Simulation summary

As measured, Cu0.5Ni0.5 (alloy, Fm-3m) has a Young's modulus of 200 GPa (film, homogeneous annealed foil, (111) texture, in-plane, microtensile test). Calculations on NiCu (space group Pm-3m) with PBEsol (remark: doubtful: the cell is unstable against strain in DFT) yield a G_Hill of 43.65 GPa, a VRH-averaged elastic modulus E of 121.8 GPa, an elastic stiffness constant C11 of 195.6 GPa, an elastic stiffness constant C12 of 192.6 GPa, an elastic stiffness constant C44 of 138.3 GPa and a Poisson's ratio ν_H in the Hill approximation of 0.395.
Calculations on CaNiSi2 (space group R-3m) with r²SCAN (remark: doubtful: differences from other cells or methods may come from unequal k-meshes, smearings or other settings) yield a G_Hill of 53.74 GPa and a VRH-averaged elastic modulus E of 135.1 GPa.
With MACE-MPA-0 (machine-learned potential), we obtain for MnFe2Ni5 (space group Cmmm) a G_Hill of 97.95 GPa, a VRH-averaged elastic modulus E of 249.0 GPa, a Poisson's ratio ν_H in the Hill approximation of 0.271, a longitudinal wave velocity of the polycrystalline aggregate of 6.082 km s⁻¹, a polycrystalline transverse sound velocity of 3.409 km s⁻¹ and an elastic Debye temperature θ_D of 502.9 K.
With MACE-MPA-0 (machine-learned potential), we obtain for In6GaAs2Sb5 (space group R3m) a G_Hill of 18.45 GPa, a VRH-averaged elastic modulus E of 48.50 GPa, an elastic stiffness constant C11 of 74.67 GPa, an elastic stiffness constant C12 of 31.37 GPa, an elastic stiffness constant C13 of 24.68 GPa and an elastic stiffness constant C33 of 80.06 GPa.
With SevenNet-l3i5 (machine-learned potential), we obtain for PrLi2In (space group Fm-3m) a G_Hill of 17.47 GPa, a VRH-averaged elastic modulus E of 46.18 GPa, an elastic stiffness constant C11 of 62.78 GPa, an elastic stiffness constant C12 of 33.29 GPa, an elastic stiffness constant C44 of 19.57 GPa and a Poisson's ratio ν_H in the Hill approximation of 0.322.
Calculations on Rb2PdH6 (space group Fm-3m) with PET-OMat-S+D3(BJ) (machine-learned potential) yield a G_Hill of 7.32 GPa, a VRH-averaged elastic modulus E of 19.09 GPa, an elastic stiffness constant C11 of 25.53 GPa, an elastic stiffness constant C12 of 11.51 GPa, an elastic stiffness constant C44 of 7.54 GPa and a Poisson's ratio ν_H in the Hill approximation of 0.303.
Calculations on AlAu5P (space group P4/mmm) with PET-OMat-S (machine-learned potential) yield a G_Hill of 12.30 GPa, a VRH-averaged elastic modulus E of 35.61 GPa, an elastic stiffness constant C11 of 142.7 GPa, an elastic stiffness constant C12 of 95.68 GPa, an elastic stiffness constant C13 of 107.9 GPa and an elastic stiffness constant C33 of 118.3 GPa.
With MACE-MPA-0 (machine-learned potential), we obtain for Zr6SnPb (space group Pm-3) a G_Hill of 41.30 GPa, a VRH-averaged elastic modulus E of 107.3 GPa, an elastic stiffness constant C11 of 163.2 GPa, an elastic stiffness constant C12 of 51.76 GPa, an elastic stiffness constant C44 of 33.74 GPa and a Poisson's ratio ν_H in the Hill approximation of 0.299.
With r²SCAN, we obtain for La2NOCl (space group P3m1) a G_Hill of 32.92 GPa, a VRH-averaged elastic modulus E of 85.53 GPa, an elastic stiffness constant C11 of 134.3 GPa, an elastic stiffness constant C12 of 75.63 GPa and an elastic stiffness constant C13 of 39.70 GPa.
With PET-OMat-S (machine-learned potential), we obtain for RuIrNi3Al5 (space group P-1) (P-1 order with 67% unlike pairs) a G_Hill of 60.99 GPa, a VRH-averaged elastic modulus E of 160.8 GPa, a maximum zone-centre vibrational frequency of the computational cell of 401.2 cm-1, a total-energy difference E − E(ordered Cm) of 1.085 meV per atom, a Poisson's ratio ν_H in the Hill approximation of 0.318 and a longitudinal wave velocity of the polycrystalline aggregate of 5.610 km s⁻¹.
With WC, we obtain for MgYAu2 (space group Amm2) (remark: doubtful: it relaxed to a cell whose proportions differ from the given one's by over 8%) a G_Hill of 29.60 GPa, a VRH-averaged elastic modulus E of 80.31 GPa, a Poisson's ratio ν_H in the Hill approximation of 0.357, a longitudinal wave velocity of the polycrystalline aggregate of 3.633 km s⁻¹, a polycrystalline transverse sound velocity of 1.715 km s⁻¹ and an elastic Debye temperature θ_D of 208.5 K.
Calculations on In6BAs7 (space group R3m) with MACE-MPA-0 (machine-learned potential) yield a G_Hill of 19.09 GPa, a VRH-averaged elastic modulus E of 51.37 GPa, an elastic stiffness constant C11 of 85.65 GPa, an elastic stiffness constant C12 of 45.26 GPa, an elastic stiffness constant C13 of 33.71 GPa and an elastic stiffness constant C33 of 101.3 GPa.
With PET-MAD-S 1.6 (machine-learned potential), we obtain for BaCaPCl (space group R3m) a G_Hill of 16.95 GPa, a VRH-averaged elastic modulus E of 43.42 GPa, an elastic stiffness constant C11 of 59.00 GPa, an elastic stiffness constant C12 of 23.36 GPa, an elastic stiffness constant C13 of 20.60 GPa and an elastic stiffness constant C33 of 50.93 GPa.
Calculations on TiRu5Al4 (space group P4/mmm) with PET-OMat-S (machine-learned potential) yield a G_Hill of 97.18 GPa, a VRH-averaged elastic modulus E of 250.2 GPa, an elastic stiffness constant C11 of 309.1 GPa, an elastic stiffness constant C12 of 139.9 GPa, an elastic stiffness constant C13 of 139.3 GPa and an elastic stiffness constant C33 of 309.3 GPa.
With PBEsol, we obtain for lithium barium orthosilicate (Li2BaSiO4) (space group I-42m) a G_Hill of 38.13 GPa, a VRH-averaged elastic modulus E of 100.5 GPa, an elastic stiffness constant C11 of 147.6 GPa, an elastic stiffness constant C12 of 76.03 GPa and an elastic stiffness constant C13 of 61.70 GPa.
Calculations on KHgF3 (space group Pm-3m) with PBEsol yield a G_Hill of 12.93 GPa, a VRH-averaged elastic modulus E of 36.08 GPa, an elastic stiffness constant C11 of 98.50 GPa, an elastic stiffness constant C12 of 37.04 GPa and an elastic stiffness constant C44 of 6.59 GPa.
Calculations on CaHgAs (space group C2/m) with PBEsol yield a G_Hill of 21.62 GPa, a VRH-averaged elastic modulus E of 56.92 GPa, a Poisson's ratio ν_H in the Hill approximation of 0.316, a longitudinal wave velocity of the polycrystalline aggregate of 3.385 km s⁻¹, a polycrystalline transverse sound velocity of 1.755 km s⁻¹ and an elastic Debye temperature θ_D of 200.3 K.
With MACE-MPA-0 (machine-learned potential), we obtain for MnNi2 (space group Cmcm) (remark: not the ground state) a G_Hill of 53.48 GPa, a VRH-averaged elastic modulus E of 142.4 GPa, a Poisson's ratio ν_H in the Hill approximation of 0.332, a longitudinal wave velocity of the polycrystalline aggregate of 5.085 km s⁻¹, a polycrystalline transverse sound velocity of 2.553 km s⁻¹ and an elastic Debye temperature θ_D of 376.3 K.
With SevenNet-l3i5 (machine-learned potential), we obtain for YIr2P2 (space group P4/nmm) a G_Hill of 46.77 GPa, a VRH-averaged elastic modulus E of 129.3 GPa, an elastic stiffness constant C11 of 237.0 GPa, an elastic stiffness constant C12 of 164.7 GPa, an elastic stiffness constant C13 of 147.2 GPa and an elastic stiffness constant C33 of 252.5 GPa.
Calculations on inverse perovskite Yb3AlC with PBEsol yield a G_Hill of 11.06 GPa, a VRH-averaged elastic modulus E of 30.63 GPa, an elastic stiffness constant C11 of 49.70 GPa, an elastic stiffness constant C12 of 41.21 GPa, an elastic stiffness constant C44 of 20.54 GPa and a Poisson's ratio ν_H in the Hill approximation of 0.384.
With SevenNet-l3i5 (machine-learned potential), we obtain for Ti6IrPt (space group Pm-3) a G_Hill of 38.84 GPa, a VRH-averaged elastic modulus E of 108.3 GPa, an elastic stiffness constant C11 of 231.8 GPa, an elastic stiffness constant C12 of 141.5 GPa, an elastic stiffness constant C44 of 35.12 GPa and a Poisson's ratio ν_H in the Hill approximation of 0.395.
Calculations on Sc4InC2Pb (space group P-6m2) with PET-OMAD-S (machine-learned potential) yield a G_Hill of 46.97 GPa, a VRH-averaged elastic modulus E of 117.5 GPa, an elastic stiffness constant C11 of 160.5 GPa, an elastic stiffness constant C12 of 52.43 GPa, an elastic stiffness constant C13 of 32.81 GPa and an elastic stiffness constant C33 of 151.2 GPa.
With PET-OMat-S (machine-learned potential), we obtain for ordered Ta1.5Nb1.5W2Mo2 (space group Amm2) (Amm2 ordering, 67% unlike pairs) a G_Hill of 77.03 GPa, a VRH-averaged elastic modulus E of 207.9 GPa, a total-energy difference E − E(ordered Cmmm) of -0.246 meV per atom, a Poisson's ratio ν_H in the Hill approximation of 0.349, a longitudinal wave velocity of the polycrystalline aggregate of 4.939 km s⁻¹ and a polycrystalline transverse sound velocity of 2.376 km s⁻¹.
With PBEsol, we obtain for MoAg7 (space group I4/mmm) (remark: not the ground state) a G_Hill of 35.56 GPa, a VRH-averaged elastic modulus E of 96.99 GPa, a maximum zone-centre vibrational frequency of the computational cell of 191.5 cm-1, a Poisson's ratio ν_H in the Hill approximation of 0.364, a longitudinal wave velocity of the polycrystalline aggregate of 3.979 km s⁻¹ and a polycrystalline transverse sound velocity of 1.841 km s⁻¹.
Calculations on SrPdPb3 (space group I4mm) with HSE12 yield a G_Hill of 10.37 GPa, a VRH-averaged elastic modulus E of 29.17 GPa, an elastic stiffness constant C11 of 60.50 GPa, an elastic stiffness constant C12 of 45.86 GPa, an elastic stiffness constant C13 of 45.90 GPa and an elastic stiffness constant C33 of 69.94 GPa.
With MACE-MPA-0 (machine-learned potential), we obtain for Li2HgSiSe4 (space group I-42m) a G_Hill of 14.94 GPa, a VRH-averaged elastic modulus E of 38.65 GPa, an elastic stiffness constant C11 of 46.44 GPa, an elastic stiffness constant C12 of 29.14 GPa, an elastic stiffness constant C13 of 21.88 GPa and an elastic stiffness constant C33 of 43.19 GPa.
With PBEsol, we obtain for TlGaF6 (space group R-3) a G_Hill of 23.11 GPa, a VRH-averaged elastic modulus E of 55.04 GPa, an elastic stiffness constant C11 of 52.68 GPa, an elastic stiffness constant C12 of 0.93 GPa and an elastic stiffness constant C13 of 27.78 GPa.
With PBEsol, we obtain for BaVO3 (space group P2_1/m) a G_Hill of 32.51 GPa, a VRH-averaged elastic modulus E of 85.64 GPa, a largest on-site spin moment of 0.767 Bohr magnetons, a Poisson's ratio ν_H in the Hill approximation of 0.317, a longitudinal wave velocity of the polycrystalline aggregate of 5.079 km s⁻¹ and a polycrystalline transverse sound velocity of 2.629 km s⁻¹.
With PET-OMat-S (machine-learned potential), we obtain for Zr4HfVN6 (space group C2/m) a G_Hill of 83.23 GPa, a VRH-averaged elastic modulus E of 209.6 GPa, a Poisson's ratio ν_H in the Hill approximation of 0.259, a longitudinal wave velocity of the polycrystalline aggregate of 5.970 km s⁻¹, a polycrystalline transverse sound velocity of 3.405 km s⁻¹ and an elastic Debye temperature θ_D of 478.2 K.
With PET-MAD-S 1.6 (machine-learned potential), we obtain for MgCu2GeSe4 (space group I-42m) a G_Hill of 22.21 GPa, a VRH-averaged elastic modulus E of 59.23 GPa, an elastic stiffness constant C11 of 77.18 GPa, an elastic stiffness constant C12 of 52.60 GPa, an elastic stiffness constant C13 of 49.70 GPa and an elastic stiffness constant C33 of 75.13 GPa.
With PET-MAD-S 1.6 (machine-learned potential), we obtain for NaAg3HfTe4 (space group P-43m) a G_Hill of 7.72 GPa, a VRH-averaged elastic modulus E of 21.29 GPa, an elastic stiffness constant C11 of 41.10 GPa, an elastic stiffness constant C12 of 23.61 GPa, an elastic stiffness constant C44 of 7.10 GPa and a Poisson's ratio ν_H in the Hill approximation of 0.380.
Calculations on TiCoGa2 (space group Cmcm) with PET-OMat-S (machine-learned potential) yield a G_Hill of 43.88 GPa, a VRH-averaged elastic modulus E of 118.3 GPa, a Poisson's ratio ν_H in the Hill approximation of 0.348, a longitudinal wave velocity of the polycrystalline aggregate of 5.153 km s⁻¹, a polycrystalline transverse sound velocity of 2.485 km s⁻¹ and an elastic Debye temperature θ_D of 341.9 K.